1. AlN:Mg,Hf (8.33 and 8.33 cat%, respectively), layered hexagonal structure with the layers fixed flat, ε_xx = ε_yy = -3% referred to the wurtzite phase's (0001) plane, one SQS realization, Al40Mg4Hf4N48: GGA-PBEsol (remark: not checked against measurements) a lattice parameter 3.084 Å, c-axis length 4.657 Å
2. layered hexagonal (held flat) AlN with Y on 33.3% of the cation sites, clamped to the wurtzite phase's (0001) plane at -2% biaxial strain, one quasi-random Al32Y16N48 cell: LDA (remark: not checked against measurements) a lattice parameter 3.258 Å, c-axis length 5.005 Å
3. GaN:Ca,Ti (16.7 and 16.7 cat%, respectively), layered hexagonal structure with the layers fixed flat, ε_xx = ε_yy = 0% referred to the wurtzite phase's (0001) plane, one SQS realization, Ga32Ca8Ti8N48: r²SCAN (remark: not checked against measurements) a lattice parameter 3.307 Å, c-axis length 4.955 Å
4. AlN:Sr,Zr (12.5 and 12.5 cat%, respectively), layered hexagonal structure with the layers fixed flat, no applied stress, one SQS realization with cell contents Al36Sr6Zr6N48: LDA (remark: not checked against measurements) a lattice parameter 3.496 Å, c-axis length 4.255 Å
5. layered hexagonal (held flat) AlN with Si on 2.08% of the cation sites and C on 2.08% of the anion sites, stress-free, one quasi-random Al47SiCN47 cell: LDA (remark: not checked against measurements) a lattice parameter 3.274 Å, c-axis length 4.111 Å
6. dititanium nitride (P4_2/mnm), anti-rutile-type structure: GGA-PBEsol unit-cell parameter a 4.903 Å, unit cell dimension c 3.003 Å [observed: a = 4.94, c = 3.03 Å (ε, tetragonal)]
7. polar orthorhombic (Pca21) ZrO2 with Al on 6.25% of the cation sites and compensating vacancies on 1.56% of the O sites, with the dopants filling adjacent cation planes in turn, normal to the polar phase's c axis, stress-free, Zr30Al2O63 cell: r2SCAN+rVV10 (remark: not checked against measurements) a lattice parameter 5.259 Å, cell length b 5.049 Å, c-axis length 5.072 Å
8. Mg/Si co-doped rocksalt Al0.75Sc0.25N with 4.17% Mg and 4.17% Si on the cation sites, no applied stress, one SQS realization with cell contents Al32Sc12Si2Mg2N48: GGA-PBEsol (remark: not checked against measurements) a lattice parameter 4.174 Å
9. ZnO in the flat-layer P6_3/mmc-type hexagonal structure (planarity imposed), cation sites 12.5% occupied by Ga and 6.25% vacant for charge neutrality, no applied stress, one SQS realization with cell contents Zn39Ga6O48: GGA-PBEsol a lattice parameter 3.399 Å, c-axis length 4.462 Å
10. BaTiO3 (perovskite, 8 f.u. cell, 1 Nb in place of Ti, 1 N in place of O), zero-stress geometry with Cm symmetry, lowest-energy atomic arrangement found, axes chosen so that a_pc ≤ b_pc ≤ c_pc: r2SCAN+rVV10 (remark: not checked against measurements) unit cell parameter a 4.002 Å, unit-cell dimension b 4.002 Å, cell length c 4.073 Å, cell volume divided by the number of formula units 65.22 Å3, avg. ∠M–X–M (X = anion linking MX₆ octahedra) 171.9 °, maximum angular distortion of the unit cell from 90° 0.2 °